Simulation summary

r2SCAN run on CdZn3W4Se16 (P2) (remark: doubtful: it includes the strain energy of another functional's geometry) finished: formation energy = -0.27 eV/atom
r2SCAN run on CuNiAuIn₂ (Cm) finished: density of states within about 0.4 eV of the Fermi level = 0.403 states/eV per atom, highest zone-centre vibration of the computed cell = 234.5 cm⁻¹